Simulation summary

Within rev-vdW-DF2 with HSE06 band edges, interstitial Mo in zinc-blende AlAs (F-43m) (with the pure elements as reservoirs) (remark: a lower state may be missing; not checked against measurements) is found to have a formation energy (EF = Eg/2) of 3.06 eV and a lowest-formation-energy charge state at midgap of 0.00 e.
Within ωB97X-D3(BJ), the gas-phase oxidative addition Rh(C2H4)Cp + SiH4 → RhH(C2H4)(SiH3)Cp is found to have a q(Rh) (Hirshfeld, reactant 1) of 0.31 e, a length of the reacting Si–H bond in the second reactant of 1.48 Å, a Mayer bond index for the Si-H bond that reacts in the second reactant of 0.96 and a Hirshfeld atomic charge q(Si) in the second reactant of 0.29 e.
the reaction MoH2Cp2* → MoH2(cyclo[CCHCHCHCH])(Cp)* + H* on Mo(110) precovered with 4.6 NH per nm² (1.75 nm² cell) was studied in harmonic transition-state theory on r²SCAN+rVV10//rev-vdW-DF2 (remark: the same calculation in rev-vdW-DF2 missed its lab check on clean surfaces' barriers; may be too fast, as any rise to the separated fragments isn't counted), where its 200 °C forward rate constant, log10(k/s⁻¹) equals 2.1, its 300 °C forward rate constant, log10(k/s⁻¹) equals 4.1, its 400 °C forward rate constant, log10(k/s⁻¹) equals 5.5 and its log10(reaction probability per collision from the gas) at 300 °C, site blocking by the layer ignored equals 0.0.
Within r²SCAN ΔSCF on r²SCAN+rVV10 geometries, a C atom (in CH3In; bonded to 3 H and In) of reacted InMe3 (split into CH3In (on Ir) and 2 × CH3 (on Ir)) on p(2×2)-O/Ir(111) (0.25 ML, fcc hollow) (coverage 0.98 per nm²) (remark: its lab check passed, but had no case like this; other products may be lower) is found to have a C 1s binding energy (referenced to the Fermi level, calibrated to one measured line) of 283.82 eV.
The metal atom (of those within 4 Å) whose 1s level changes most at an O vacancy (charge +2) in InGaZnO4 in the amorphous state was studied in LAK ΔSCF on r²SCAN geometries (remark: not checked against measurements; a learned potential made the glass; without the cell's charged background, about 0.2 eV higher per unit of positive charge; some sites include a lasting rearrangement of the glass), where its ΔEB(In 3d) relative to the In average in the defect-free film (mean of the 8 sites coordinated to 4 O) equals 0.51 eV, its ΔEB(In 3d) relative to the In average in the defect-free film (mean of the 13 sites coordinated to 5 O) equals 0.36 eV, its average Zn 2p binding energy shift for 32 sites occupied by Zn, with respect to the Zn average in the defect-free film equals 0.53 eV, its Zn 2p BE shift vs. the defect-free film's Zn mean (lowest of 32 Zn sites) equals -0.79 eV, its Zn 2p core-level binding energy shift relative to the Zn average in the defect-free film (maximum over 32 sites where the atom is Zn) equals 1.29 eV and its ΔEB(Zn 2p) relative to the Zn average in the defect-free film (mean of the 12 sites coordinated to 3 O) equals 0.82 eV.
Within PBEsol on HSE06 geometries, a substitutional Co impurity at the In site in c-indium oxide (charge +1, spin 1/2, on the In site with 6 O at a mean 2.18 Å, about S6 symmetry, nucleus: Co with 6 O at 1.94 Å, part of the defect and with the most spin) (remark: not checked against measurements) is found to have a ⁵⁹Co nuclear quadrupole coupling constant of 101 MHz.
intermetallic LuCu2 (Imma) (r2SCAN structure, axes a < b < c) was studied in r²SCAN+SOC + Boltzmann transport with a constant relaxation time (remark: the same calculation in r2SCAN missed its lab check on Hall coefficients for a constant mean free path), where its normal Hall coefficient at 295 K (low field along a, negative for n-type conduction) equals -0.318 ×10⁻¹⁰ m³/C, its ordinary Hall effect (OHE) coefficient in a weak b-axis magnetic field at 295 K (negative for electrons) equals 0.051 ×10⁻¹⁰ m³/C, its ordinary Hall coefficient R0 in the low-field limit (T = 295 K, H ∥ c, negative for electrons) equals 1.52 ×10⁻¹⁰ m³/C and its direction-averaged ordinary low-field Hall coefficient RH at 295 K (negative for electrons) equals 0.417 ×10⁻¹⁰ m³/C.
Within TASK on r²SCAN geometries, SiGe (F-43m) with Sb on 6.25% of the Si sites (1.5×10²¹ cm⁻³) (ordered alloy, periodic array of neutral dopants, at the undoped r2SCAN lattice, no spin-orbit coupling) (remark: not checked against measurements) is found to have an energy of the L valley above the CBM (undoped) of 0.541 eV and a doping-induced change in the conduction valley offset EL − Ec of 0.008 eV.
An O atom (neighbours Zn at 2.05 Å (which has 4 O), Zn at 2.07 Å (4 O), In at 2.26 Å (6 O), In at 2.37 Å (6 O); 3.35 Å from the defect) at an O vacancy holding one H (charge -1; as H on metal; the missing O was bonded to 4 In; nearest metals In at 1.9 Å, In at 2.1 Å, In at 2.3 Å, In at 2.6 Å and Zn at 3.1 Å) in amorphous In-Zn mixed oxide with a molar In-to-Zn ratio of 1:1 was studied in r²SCAN ΔSCF (remark: not checked against measurements; a learned potential made the glass; it may ionize in a larger cell; metals trap two of the electrons, and in HSE06 such forms are almost never as stable as charge +1; without the cell's charged background, about 0.2 eV higher per unit of positive charge), where its O 1s XPS binding energy shift vs. the mean over O atoms in the defect-free film equals -0.73 eV.
Within LDA, wz-GaN ((0001) film at -3% biaxial strain) (remark: not checked against measurements) is found to have a unit-cell parameter a of 3.058 Å and a cell parameter c of 5.218 Å.
Within r²SCAN+rVV10, the etch step HBr(g) → Br (on 1 Ru) + H (on 1 O) (HBr splitting its H-Br bond, starting over Ru and O) on Ru(0001), with a quarter layer of O in hcp hollows (2×2) (1.01 nm² cell) (remark: not checked against measurements; no saddle was found) is found to have an activation energy referenced to the starting configuration of the path of 0.00 eV.
Within r²SCAN+rVV10, a short-circuited Ir(110)/Hf0.5Zr0.5O2(001)/Ir(110) capacitor with a polar Pca2_1 film (8 cation planes thick, ordered alloy, fcc Ir strained to fit the film, abrupt single-domain model, polarization counted from cubic fluorite, polarized from bottom to top, with one O moved from the film's outermost layer into the electrode at the top interface, one per 79 Å², neutral cell) (remark: not checked against measurements; an electrode reconstructed; the defect is spread over several sites) is found to have a number of electrons accepted from the defect by the atoms of the bottom electrode itself, from Bader charge analysis of -0.02, a defect-induced Bader electron gain of the top electrode's own atoms of 0.14, a Bader charge of the moved O of -0.88 e and a depth of the moved O past the electrode's first metal plane of 1.33 Å.
The reaction [CH2O3S]H* + RuO4 → [CH2O3S]ORuO2(OH)* at a full inhibitor layer of methanesulfonic acid (bound by MeSO3H + OH* → CH3SO3* + H2O; 3.4 per nm²), less one molecule per cell, on amorphous SiO2 with 4.1×10¹⁴ OH/cm² (1.45 nm² cell) was studied in r²SCAN+rVV10 (remark: an unconfirmed saddle; one patch of a glass that a learned potential made; the slab has a lower form), where its transition-state H–O distance (reacting atoms) equals 1.07 Å, its transition-state C–O distance (reacting atoms) equals 2.14 Å and its transition-state C–H distance (reacting atoms) equals 1.60 Å.
Within r²SCAN+rVV10, bare Al(110) following nitrogen adsorption, 17.8 × 10¹⁴ cm⁻² N added (0.90 nm² cell) (remark: a rebuilt layer, which a real surface needn't reach; from a provisional projection) is found to have a mean ICOHP before the modification step for the back bonds to aluminum that remain intact, at a lifted surface aluminum atom bonded to 3 of the added nitrogen atoms of -2.13 eV and an avg. ICOHP, intact back bonds to Al (modified surface, lifted surface Al bonded to 3 added N) of -0.58 eV.
Within r²SCAN+rVV10, ZnEt2 adsorbed on bare α-MoO3(010) (coverage 0.77 per nm², intact) (remark: the program warned about an electronic state; the gap nearly closes, so it's sensitive to the cell and method; at best metastable, as a reacted form is lower in r2SCAN+rVV10) is found to have a shortest interfacial Zn-O bond, adsorbate Zn to substrate O of 2.07 Å, a largest change in Zn–C bond distance upon adsorption of 0.111 Å and a largest Δd(C-C) on adsorption of -0.036 Å.
A substitutional Ge impurity at the Zr site in monoclinic zirconia (P21/c) (charge +1, spin 1/2, about C1 symmetry, nucleus: O with 4 Zr at 2.15 to 2.29 Å, 2.53 Å from the atom with the most spin) was studied in r²SCAN on HSE06 geometries (remark: the sign means little, as η is near 1), where its quadrupolar coupling constant χ of oxygen-17 equals -0.59 MHz.
Mg-doped tetragonal (P42/nmc) ZrO2 with Mg on 6.25% of cation sites and compensating vacancies on 3.12% of O sites (clamped to the polar phase's (001) plane at -2% biaxial strain, in its own lowest orientation, one quasi-random Zr30Mg2O62 cell) was studied in r²SCAN (remark: the same calculation in r2SCAN+rVV10 missed its lab check), where its mean static relative permittivity at constant strain equals 42.7, its static relative permittivity perpendicular to the film (constant strain, fourfold axis normal to the film) equals 20.4, its lowest principal static dielectric constant at constant strain equals 20.4, its intermediate principal low-frequency dielectric constant at constant strain, ionic plus electronic equals 44.8 and its highest principal static relative permittivity at constant strain equals 62.9.
a neutral Cu atom interacting with a neutral In atom in vacuum (lowest electronic state found, classical scattering by the repulsive part of the potential, by centre-of-mass energy) was studied in scalar-relativistic MP2 (remark: not checked against measurements; less sure, as one determinant describes the pair poorly), where its MTCS at 100 eV equals 4.37 Å² and its MTCS at 300 eV equals 2.80 Å².
Within ωB97X-D3(BJ), the gas-phase ligand exchange ScBr3 + Zn(C2H5)2 → Sc(C2H5)Br2 + Zn(C2H5)Br is found to have an entropy change of the reaction at 298 K and 1 bar of 10.9 J/(mol K) and a zero-point energy correction to the reaction enthalpy of -3.0 kJ/mol.
Within optB88-vdW//rev-vdW-DF2, an overlayer of SiF on Si-terminated C49-TiSi2(021) (a < c < b setting) (1.36 nm² cell) (remark: not checked against measurements) is found to have a mean energy of formation per adspecies at a surface density of 0.7 nm⁻², relative to HF(g), SiH4(g) and H2(g) of -1.68 eV, a mean energy of formation per adspecies at a surface density of 2.2 nm⁻², relative to HF(g), SiH4(g) and H2(g) of -1.63 eV, a mean energy of formation per adspecies at a surface density of 3.7 nm⁻², relative to HF(g), SiH4(g) and H2(g) of -1.49 eV and a mean energy of formation per adspecies at a surface density of 11.1 nm⁻², relative to HF(g), SiH4(g) and H2(g) of -1.24 eV.
Within r²SCAN on r²SCAN+rVV10 geometries, an O atom (bonded to 2 H, and to Al of the surface) of intact adsorbed H2O on bare α-Al2O3(0001) (coverage 0.73 per nm²) is found to have a ground-state QTAIM charge of O of -1.33 e, a Bader charge of O with the core hole (hole charge included) of -1.04 e and a number of electrons gained by the adsorbate on core-hole formation from Bader analysis, which overestimates the charge transfer of 0.17.
Within rev-vdW-DF2, the SiO(a) → O(a) + Si(a) dissociation step on the Al/Sc-terminated Al3Sc(111) facet is found to have an O-Si bond length in the transition state (breaking bond) of 2.41 Å, a rigid-slab imaginary frequency at the first-order saddle point, given as a positive number of 77 cm^-1, a net atomic Bader charges summed over the adsorbate in the transition state of -2.34 e and a ΔE_ZPE‡ for the forward reaction of 0.00 eV.
Within DLPNO-CCSD(T)/CBS//B3LYP-D4 plus ωB97M-V/SMD solvation, the aqueous reaction NH3 + Si(OH)2(GeH3)2 → Si(OH)2(NH2)(GeH3) + GeH4 (undissociated molecules at 1 mol/L in pure water, no explicit solvent) (remark: checked against only a few measurements) is found to have a ΔG_rxn at 25 °C of -60.5 kJ/mol.
Within HSE06 ΔSCF, an N atom (bonded to 3 Si at 1.69 to 1.83 Å; 2.6 Å from the defect's centre; 5.1 Å into the amorphous Si3N4 from the interface at the metal face (0001) of Al0.25Ga0.75N) at an N dangling bond (backed by two Si) (charge 0; spin moment 1 μB; 3.3 Å into the amorphous Si3N4 from the interface at the metal face (0001) of Al0.25Ga0.75N) in a stack of polar-oriented Al0.25Ga0.75N with Si3N4 overlayers (remark: atoms' shifts narrowly missed their lab check; one small model of the interface; the mean of any spin-split line) is found to have an EB(N 1s, with defect) − EB(N 1s, same atom without defect) of -0.04 eV.
Cl substituting for Si at the coincidence interface of tetragonal MoSi2(110) with β-Si3N4(0001) (substituting for Si 0.6 Å from the interface plane, one solute atom per 0.53 nm², matched at 3:1 surface cells, rotated by 29.9°, Si3N4 strained by 3.1% and 2.8%) was studied in r²SCAN (remark: not checked against measurements; an idealized interface, with no sites tried inside the Si3N4), where its E_seg relative to a substitutional site in bulk MoSi2 (negative if bound) equals -3.39 eV.
gaseous GaMe2(nBu) (name: butyldimethylgallium) was studied in PBE0-D3(BJ)//ωB97X-D3(BJ) (remark: not checked against measurements), where its IE_ad equals 7.79 eV.
Within r²SCAN + a Boltzmann size-effect model, lead (Pb) (Fm-3m) (averaged over orientations, single crystal with fully diffuse surfaces) (remark: the phonons aren't converged; the lattice has imaginary phonons at 295 K in one or more functionals) is found to have an electrical resistivity as a 5 nm thin film at 295 K of 26.1 uOhm cm, an electrical resistivity as a 10 nm thin film at 295 K of 21.9 uOhm cm, an electrical resistivity as a 20 nm thin film at 295 K of 19.7 uOhm cm and an electrical resistivity as a 50 nm thin film at 295 K of 18.6 uOhm cm.
the gas-phase reaction SnH3(OiPr) → SnH3 + OiPr was studied in PBE0-D3(BJ) (remark: not checked against measurements), where its enthalpy of bond dissociation at 298 K equals 309.1 kJ/mol and its entropy change of the reaction at 298 K and 1 bar equals 160 J/(mol K).
The reaction SiH3CH3(g) → SiH3* + CH3* (dissociative adsorption) at two neighbouring top atoms (bare Si and bare Si) on H-covered Si(111) surface, apart from the reacting sites (1.15 nm² cell) was studied in HSE06-D3(BJ)//r²SCAN+rVV10 (remark: not checked against measurements), where its adsorption energy before reaction (negative if bound) equals -0.42 eV and its product energy referenced to the separated reactants equals -2.71 eV.
Randomly distributed Ti vacancies in intermetallic Al2Ti (Cmmm) (6.2 per 100 lattice sites, or 19% of the Ti sites) was studied in LDA on PBEsol geometries, where its density of states at the Fermi level equals 0.52 states/(eV atom).
A substitutional As impurity at the Ga site in monoclinic gallium oxide (octahedral Ga site, neutral, 1e20 defects/cm³, averaged over directions) was studied in r²SCAN + T-matrix and Boltzmann transport (remark: this method missed its lab check; probably a little high, from the phonon mesh), where its κL reduction at 300 K equals 12 % and its defect-induced thermal resistivity at 300 K equals 7.0 m K/kW.
The reaction P-O + H2O → P-OH + H-O of one molecule with one P-O bond in phosphorus-doped oxide (PSG) with 1 P per 8 Si (Si32P4O74 cell) (at one 1.54 Å bond picked as typical, with the attacked P bonded to 4 O, and the leaving O to 1 P and 1 Si at an angle of 157° to the bond) was studied in transition-state theory on r²SCAN+rVV10 (remark: not checked against measurements; the glass is a bond-switching model; other bonds change too; may be several orders of magnitude too high; the highest of 2 saddles; the H passes by way of another atom; includes the molecule's move from another atom, where it may react more easily; a higher saddle may lie on the way; no tunnelling or back reaction), where its log10 of the rate constant in s⁻¹ from the pre-reaction complex at 25 °C equals -2.8.